First-principles data

| formula | case | theory | remark | result |
|---|---|---|---|---|
| monoclinic hafnium(IV) oxide | oxygen vacancy adjacent to niobium on the hafnium site, charge -1, spin 1, on the O site with 4 Hf at a mean 2.20 Å, about C1 symmetry, nucleus: O with 3 Hf at 2.04 to 2.13 Å, 3.52 Å from the atom with the most spin | hybrid DFT (HSE06) | - | isotropic ¹⁷O hyperfine coupling a -3.35 MHz; axial ¹⁷O hyperfine coupling b (A∥ = a + 2b) -1.43 MHz; net spin on the atom (in its Voronoi cell) 0.030 electrons; net s spin on the atom (in its PAW sphere) 0.001 electrons; net p spin on the atom (in its PAW sphere) 0.012 electrons |
| the reaction Co(CH3CH(CH3)NC(CH2)NCH(CH3)CH3)* → Co* + CH3CH(CH3)NC(CH2)NCH(CH3)CH3* on Co/Si-terminated CoSi2(110) | - | rev-vdW-DF2 | the saddle has no imaginary mode on a rigid slab; the barrier may be too low, as DFT didn't follow the whole path | Co-C distance in the transition state (breaking bond) 3.06 Å; net Bader charge on the adsorbate in the transition state -1.63 e; zero-point correction to the forward barrier -0.05 eV |
| amorphous multicomponent oxide with In, Ga and Zn cations in a mole ratio of 2:3:1 | O atom (of a hydroxyl; neighbours Ga at 1.90 Å (which has 4 O), In at 2.24 Å (6 O), In at 2.57 Å (4 O); H at 0.989 Å; 0.99 Å from the defect) at interstitial H (charge -1; as a hydroxyl; nearest metals Ga at 2.4 Å, Ga at 2.8 Å, Zn at 2.8 Å, In at 2.9 Å and In at 3.1 Å) | LAK on r²SCAN geometries | such values missed their lab check; a learned potential made the glass; it may ionize in a larger cell; metals trap two of the electrons, and in HSE06 such forms are almost never as stable as charge +1; includes a lasting rearrangement of the glass | quadrupole coupling C_Q of ¹⁷O 5.54 MHz; field-gradient asymmetry η 0.86 |
| amorphous In-Ga mixed oxide with a molar In-to-Ga ratio of 2:1 | O atom (bonded to 3 In and 1 Ga at 2.00 to 2.24 Å) (the higher in coupling of 2 such), defect-free, quenched sample 3 | DFT (r2SCAN) | such values missed their lab check; a learned potential made the glass | quadrupole coupling C_Q of ¹⁷O 2.22 MHz; field-gradient asymmetry η 0.42 |